r2SCAN+rVV10//rev-vdW-DF2 predicts that SiCl2 adsorbed on Si-terminated tetragonal MoSi2(112) precovered with 3.2 CH per nm² (1.24 nm² cell) (remark: the same calculation in rev-vdW-DF2 missed its lab check on clean surfaces; the surface itself rearranges) has an adsorption energy (negative if bound) of -2.71 eV and a change in adsorption energy from the clean surface (positive if weaker) of -0.20 eV.
rev-vdW-DF2 predicts that CF3COOH/H(1 ML, fcc)/Ru(0001) (coverage 0.99 per nm², intact) (remark: not checked against measurements; at best metastable, as a reacted form is lower in r2SCAN+rVV10) has an adsorption energy (negative if bound) of -0.30 eV.
RPBE predicts that Si2H6 on p(2×1)-O/Mo(110), 0.5 ML O in threefold hollows (coverage 0.89 per nm², intact) (remark: not checked against measurements; partly dissociated, with a bond stretched by over 18%) has an adsorption energy (negative if bound) of -0.48 eV.
RPBE-D3//r2SCAN+rVV10 predicts that adsorbed CH4 on a hydroxylated wurtzite ZnO(10-10) slab with 3.0 terminal OH, 3.0 bridging OH and 3.0 H2O per square nanometre (coverage 0.75 per nm², intact) (remark: not checked against measurements) has an adsorption energy (negative if bound) of -0.23 eV.
rev-vdW-DF2//r2SCAN+rVV10 gives SiMe3(OH) adsorbed on bare anatase TiO2(101) (coverage 0.86 per nm², intact) (remark: not checked against measurements) an adsorption energy (negative if bound) of -1.15 eV.
HSE06-D3//r2SCAN+rVV10 gives SiMeCl3 adsorbed on Si0.5Ge0.5(100)-(2×1), with one H on each dimer atom (coverage 0.82 per nm², intact) (remark: not checked against measurements; one random arrangement of the alloy) an adsorption energy (negative if bound) of -0.49 eV.
optB88-vdW//rev-vdW-DF2 gives adsorbed CH3CH2OH on Co(0001) (remark: the same calculation in rev-vdW-DF2 missed its lab check) an adsorption energy (negative if bound) of -0.70 eV and a formation energy (against CH4(g), H2O(g) and H2(g)) of 0.95 eV.
r2SCAN+rVV10 predicts that F adsorbed on the clean a-Al2O3 surface (coverage 0.90 per nm²) (remark: not checked against measurements; one small patch, and a learned potential made the glass; a bond of the surface opens) has an adsorption energy (negative if bound) of -3.33 eV and an adsorption energy (against half a free F2 molecule) of -2.47 eV.
rev-vdW-DF2 predicts that N(CH3)3 adsorbed on W(110) (remark: this method missed its lab check) has an adsorption energy (negative if bound) of -1.23 eV and a formation energy (against CH4(g), NH3(g) and H2(g)) of 1.39 eV.
RPBE//rev-vdW-DF2 predicts that Ru(acac)3 adsorbed on Ru/Si-terminated CsCl-type RuSi(110) (acac: acetylacetonate) (remark: the same calculation in rev-vdW-DF2 missed its lab check) has an adsorption energy (negative if bound) of 2.08 eV and a formation energy (against Ru(s), CH4(g), H2O(g) and H2(g)) of 22.05 eV.
RPBE//rev-vdW-DF2 predicts that adsorbed BH3 on Rh(211) (remark: the same calculation in rev-vdW-DF2 missed its lab check) has an adsorption energy (negative if bound) of -2.15 eV.
ωB97M-V//r2SCAN+rVV10 gives NO adsorbed on bare Si(100), with buckled dimers (p(2×2)) (coverage 0.85 per nm², intact) (remark: the same calculation in r2SCAN+rVV10 missed its lab check) an adsorption energy (negative if bound) of -2.14 eV.
rev-vdW-DF2 gives HBr on clean NiSi(010) (Pnma setting, b the shortest axis) (coverage 0.89 per nm², intact) (remark: not checked against measurements; the thin slab distorts; the surface is metastable, as it has a lower form; at best metastable, as a reacted form is lower in r2SCAN+rVV10) an adsorption energy (negative if bound) of -0.27 eV.
r2SCAN+rVV10//rev-vdW-DF2 predicts that H2 adsorbed on Si-terminated C49-TiSi2(021) (axes a < c < b) (remark: the same calculation in rev-vdW-DF2 missed its lab check) has an adsorption energy (negative if bound) of -0.04 eV.
RPBE//rev-vdW-DF2 gives Co(CO)3(NO)(ads) on CoSi2(111) with Si termination (remark: the same calculation in rev-vdW-DF2 missed its lab check) an adsorption energy (negative if bound) of 0.21 eV and a formation energy (against Co(s), CH4(g), H2O(g), NH3(g) and H2(g)) of 8.94 eV.
RPA+rSE@PBEsol//r2SCAN+rVV10 predicts that TiCl4 on hydroxylated m-HfO2(-111) (2.3 terminal OH, 2.3 bridging OH, 2.3 H2O per nm²) (coverage 0.76 per nm², intact) (remark: not checked against measurements; partly dissociated, with a bond stretched by over 18%; a bond of the surface opens) has an adsorption energy (negative if bound) of -1.95 eV.
r2SCAN+rVV10//rev-vdW-DF2 gives Si2H6 adsorbed on Co/Si-terminated CoSi(100) (remark: the same calculation in rev-vdW-DF2 missed its lab check; some starts fell apart, so it may be short-lived; the slab's lower magnetic state isn't used) an adsorption energy (negative if bound) of -2.67 eV and a formation energy (against SiH4(g) and H2(g)) of -2.54 eV.
RPBE-D3//r2SCAN+rVV10 predicts that SiH4 adsorbed on bare tetragonal SrTiO3(001), SrO-ended (coverage 0.83 per nm², intact) (remark: not checked against measurements; the real surface's reconstruction is left out) has an adsorption energy (negative if bound) of -1.17 eV.
ωB97M-V//r2SCAN+rVV10 predicts that 2,3-dimethyl-1,3-butadiene adsorbed on α-cristobalite SiO2(101) with 4.9 single silanols per nm² (coverage 0.61 per nm², intact) (remark: the same calculation in r2SCAN+rVV10 missed its lab check) has an adsorption energy (negative if bound) of -0.61 eV.
rev-vdW-DF2//r2SCAN+rVV10 predicts that MoOCl4/OH:4H-SiC(0001), with each top-layer Si bonded to a single OH (coverage 1.02 per nm², intact) (remark: not checked against measurements; the gap nearly closes, so it's sensitive to the cell and method; an idealized termination) has an adsorption energy (negative if bound) of -0.48 eV.
RPBE-D3//r2SCAN+rVV10 predicts that InMe3 adsorbed on a free monolayer of MoS2, with one top S in 16 missing (coverage 0.72 per nm², intact) (remark: not checked against measurements) has an adsorption energy (negative if bound) of -0.69 eV.
rev-vdW-DF2 predicts that C2H4 adsorbed on the mixed aluminum/nickel-terminated (110) face of NiAl already covered with 4.3 CN species per square nanometer (0.94 nm² cell) (remark: this method missed its lab check on clean surfaces; the search may have missed a lower arrangement of the layer) has an adsorption energy (negative if bound) of -0.60 eV and a change in adsorption energy from the clean surface (positive if weaker) of -0.11 eV.
rev-vdW-DF2 gives the SiBr3I adsorbate on the Si termination of TiSi(210) (axis convention b < c < a) (remark: this method missed its lab check; some starts fell apart, so it may be short-lived) an adsorption energy (negative if bound) of -0.97 eV and a formation energy (against HBr(g), SiH4(g), HI(g) and H2(g)) of -3.87 eV.
r2SCAN+rVV10 predicts that F2 adsorbed on the bare a-InGaZnO4 surface (a = amorphous) (coverage 0.86 per nm², intact) (remark: not checked against measurements; one small patch, and a learned potential made the glass; at best metastable, as a reacted form is lower in r2SCAN+rVV10) has an adsorption energy (negative if bound) of -0.21 eV.
optB88-vdW//rev-vdW-DF2 predicts that AlH2(N(CH3)2) on Al3Ti(110) terminated by aluminum (remark: the same calculation in rev-vdW-DF2 missed its lab check; some starts fell apart, so it may be short-lived) has an adsorption energy (negative if bound) of -2.23 eV and a formation energy (against Al(s), CH4(g), NH3(g) and H2(g)) of -0.07 eV.
RPBE//rev-vdW-DF2 predicts that adsorbed CH3CH(CH3)OH on Ir(111) (remark: the same calculation in rev-vdW-DF2 missed its lab check) has an adsorption energy (negative if bound) of 0.03 eV and a formation energy (against CH4(g), H2O(g) and H2(g)) of 2.63 eV.
r2SCAN+rVV10 gives HBr adsorbed on the bare (100) facet of Cu (coverage 0.99 per nm², intact) (remark: this method missed its lab check; at best metastable, as a reacted form is lower in r2SCAN+rVV10) an adsorption energy (negative if bound) of -0.30 eV.
RPBE-D3//r2SCAN+rVV10 predicts that ZnEt2 adsorbed on diamond(100)-(2×1), with one H on each dimer atom (coverage 0.99 per nm², intact) (remark: not checked against measurements) has an adsorption energy (negative if bound) of -0.54 eV.
r2SCAN+rVV10 gives OH adsorbed on hydroxylated hexagonal La2O3(0001), with 10.0 OH per nm² (coverage 0.83 per nm², intact) (remark: not checked against measurements; one of several forms of this termination; the surface is metastable, as it has a lower form) an adsorption energy (negative if bound) of -1.91 eV.
HSE06-D3//r2SCAN+rVV10 predicts that Hf(NMe2)4 adsorbed on bare α-MoO3(010) (coverage 0.77 per nm², intact) (remark: not checked against measurements; the program warned about an electronic state; the gap nearly closes, so it's sensitive to the cell and method) has an adsorption energy (negative if bound) of -1.42 eV.
r2SCAN+rVV10//rev-vdW-DF2 predicts that CH4 on Ni-terminated delta-Ni2Si(100) (axes b < a < c) (remark: the same calculation in rev-vdW-DF2 missed its lab check) has an adsorption energy (negative if bound) of -0.36 eV.
rev-vdW-DF2 gives Ru(EtCp)2 adsorbed on TiN(111), with a full layer of NH in the places of the next N (coverage 0.68 per nm², intact) (remark: not checked against measurements; an idealized termination) an adsorption energy (negative if bound) of -0.80 eV.